AlN, nearest-neighbor Mg_Al–H_i pair, charge -1, spin 1/2, about Cs symmetry, nucleus: N with 4 Al at 1.89 to 1.92 Å, 2.32 Å from the atom with the most spin by DD-PBE0 on HSE06 geometries (remark: this charge is never the stable one) → ¹⁴N isotropic hyperfine coupling constant 8.73 MHz, ¹⁴N anisotropic hyperfine constant b (A∥ = a + 2b) 2.95 MHz, ¹⁴N NQCC 0.04 MHz, ∫(ρ↑ − ρ↓) dV over the atom's Voronoi cell 0.053 electrons
h-BN, nearest-neighbor Al_B–V_N pair, at the measured lattice, charge 0, spin 1/2, about C2 symmetry, nucleus: N with 3 B at 1.44 to 1.45 Å, 3.78 Å from the atom with the most spin, mean of 2 alike by r²SCAN on HSE06 geometries (remark: in a test radical the isotropic part was over 25% off the all-electron value) → ¹⁴N isotropic hyperfine coupling constant 1.15 MHz, ¹⁴N anisotropic hyperfine constant b (A∥ = a + 2b) 0.20 MHz